- HfWO4(110) surface (I41md), 7.2 Å thick layer: WC CBM depth below vacuum 3.95 eV
- Pb2SSe(001) surface (P4/nmm), 12.3 Å thick layer: r2SCAN+SOC CBM depth below vacuum 3.64 eV
- Ge3C2(110) surface (Imm2), 11.4 Å thick layer: HISS+SOC (remark: doubtful: this k-mesh is coarse for a metal) CBM depth below vacuum 4.32 eV
- Cd2SeTe(100) surface (P4/nmm), 4.2 Å thick layer: PBEsol+D3(BJ) CBM depth below vacuum 4.13 eV
- In2Ga2N3As (Cm), (010) surface, 8.5 Å film: r2SCAN meta-GGA CBM depth below vacuum 4.53 eV
- Rb2NiBr4Cl2 (I4/mmm), (101) surface, 17.3 Å film: SG4 CBM depth below vacuum 5.61 eV
- ScIn2N3 (P3m1), (11-20) surface, 5.2 Å film: AM05 CBM depth below vacuum 3.54 eV
- strontium pyroniobate(110) surface (C2/m), 16.9 Å thick layer: rMS-RPBEl CBM depth below vacuum 1.74 eV
- HfTe(11-20) surface (P-6m2), 7.4 Å thick layer: TM CBM depth below vacuum 3.57 eV
- LaVO4 (I41/a), (001) surface, 8.9 Å film: r2SCAN+D3(BJ)-ATM CBM depth below vacuum 3.74 eV
- Na3BrI2(010) surface (Immm), 9.4 Å thick layer: HSE06 hybrid DFT CBM depth below vacuum 1.89 eV
- tetragonal bismuth oxybromide, freestanding sheet, 2-layer: r2SCAN+D3(BJ) CBM depth below vacuum 4.78 eV
- H3OBr (R3m), freestanding sheet, 1L nanosheet: r2SCAN+rVV10 (remark: doubtful) CBM depth below vacuum 2.09 eV
- Zn3SSeTe(100) surface (Imm2), 6.0 Å thick layer: r2SCAN meta-GGA CBM depth below vacuum 3.53 eV
- KMoPO5Cl(100) surface (P4/nmm), 6.4 Å thick layer: DFT-LDA CBM depth below vacuum 4.25 eV
- HfSn2PtSe8 (Cm), freestanding sheet, 2-layer: rVV10 CBM depth below vacuum 5.30 eV